Computed values

Ba2O6SrTe (R-3, No. 148) / TASK / theoretical TASK lowest direct band gap minus fundamental band gap 0.10 eV
Br2O5Sc2Sr3 (I4/mmm, No. 139) / TASK / theoretical TASK lowest direct band gap minus fundamental band gap 0.21 eV
KLiO3Ti (Cmcm, No. 63) / TASK / theoretical TASK lowest direct band gap minus fundamental band gap 0.08 eV
ScNbNi2Sn2 (I-42d) / TASK / theoretical TASK lowest direct band gap minus fundamental band gap 0.00 eV
CdTiO3 (Pna21) / TASK / theoretical TASK lowest direct band gap minus fundamental band gap 0.02 eV
scheelite-type BaMoO4 (I41/a, No. 88) / TASK / theoretical TASK lowest direct band gap minus fundamental band gap 0.00 eV
tetragonal BaO3Ti / TASK / theoretical TASK lowest direct band gap minus fundamental band gap 0.48 eV
Ca2TiO4 (I4/mmm) / TASK / theoretical TASK lowest direct band gap minus fundamental band gap 0.28 eV